Computed values

crystal; symmetry; case; method; remark; result
Nb2SSeTe2; P3m1; P3m1 order with 20% unlike pairs; HSE; -; DOS near EF (about ±0.4 eV) 0.629 states/eV per atom
Cr2VTiN4; Pmmm; -; r²SCAN; -; "DOS near EF (about ±0.4 eV) 0.492 states/eV per atom; electron spin polarization in an energy window around EF 46.19 %; maximum atom-resolved spin moment 2.792 μB"
Cu3LaO4; Pm-3n; -; HSEsol+SOC; -; DOS near EF (about ±0.4 eV) 0.303 states/eV per atom
Al9Rh5Cu; R3; external pressure of 3 GPa; mTASK; -; DOS near EF (about ±0.4 eV) 0.369 states/eV per atom
Y3Pt4As4; Immm; on the lattice of Y3Ni4As4; HSEsol; -; DOS near EF (about ±0.4 eV) 0.283 states/eV per atom
Sr3MnFeO7; Cmmm; -; r²SCAN; -; "DOS near EF (about ±0.4 eV) 0.107 states/eV per atom; maximum atom-resolved spin moment 3.247 μB; energy relative to the I4mm ordering 0.850 meV per atom"
L12 Al3Pu; -; under biaxial strain of +3% in the (001) plane; r²SCAN+SOC; -; "DOS near EF (about ±0.4 eV) 0.957 states/eV per atom; maximum atom-resolved spin moment 4.972 μB; maximum absolute local orbital moment 1.538 μB"
Ti2Mo8AlNi; P-1; -; r²SCAN; -; DOS near EF (about ±0.4 eV) 0.919 states/eV per atom
L12 PtNi3; Pm-3m; spins ferromagnetic; DFT-LDA; -; "DOS near EF (about ±0.4 eV) 1.639 states/eV per atom; electron spin polarization in an energy window around EF -39.90 %; maximum atom-resolved spin moment 0.610 μB"
Sn2Ni2Np; I4/mmm; -; HSE; -; DOS near EF (about ±0.4 eV) 0.501 states/eV per atom
In6N2P3Sb; Pm; -; SCAN; -; DOS near EF (about ±0.4 eV) 0.091 states/eV per atom
Mn4WNb; P-3m1; biaxially strained by +3% in the (0001) plane, cell otherwise fixed; HSE; doubtful: the average over energy may be far from the value at the Fermi level itself, and can even change the other way; DOS near EF (about ±0.4 eV) 0.824 states/eV per atom